Computed values

| Crystal | Symmetry | Case | Method | Result |
|---|---|---|---|---|
| NiCo3Si8 | Pm-3m, #221 | uniaxial [110] strain of +2% | r²SCAN | density of electronic states g(E) within roughly 0.4 eV on either side of the Fermi level 0.277 states/eV per atom; energy difference ΔE with respect to the unstrained lattice 2.838 meV/atom; σ (uniaxial, tension positive) 4.134 GPa |
| W3Nb3C2N4 | Cm, #8 | (001)-plane biaxial strain: +2.25% | r²SCAN | density of electronic states g(E) within roughly 0.4 eV on either side of the Fermi level 0.160 states/eV per atom; ⟨σ∥⟩ (tension positive) 14.91 GPa |